Calculated properties

harmonic transition-state theory on r2SCAN+rVV10//rev-vdW-DF2 gives RhO* + * → Rh* + O* on Rh(100), with * a surface site (remark: the same calculation in rev-vdW-DF2 missed its lab check on barriers) a log10 of the forward rate constant in s⁻¹ (200 °C) of 10.4, a log10 of the forward rate constant in s⁻¹ (300 °C) of 10.8, a log10 of the forward rate constant in s⁻¹ (400 °C) of 11.2 and a log10 of the backward rate constant in s⁻¹ (300 °C, per site at unit coverages) of 9.1. harmonic transition-state theory on optB88-vdW//rev-vdW-DF2 predicts that the surface reaction CH2C(C)OH_ads → CHC(C)OH_ads + H_ads on single-crystal Ir(100) (remark: the same calculation in rev-vdW-DF2 missed its lab check on barriers) has a log10 of the forward rate constant in s⁻¹ (200 °C) of 7.8, a log10 of the forward rate constant in s⁻¹ (300 °C) of 8.6, a log10 of the forward rate constant in s⁻¹ (400 °C) of 9.2 and a log10 of the backward rate constant in s⁻¹ (300 °C, per site at unit coverages) of 5.6.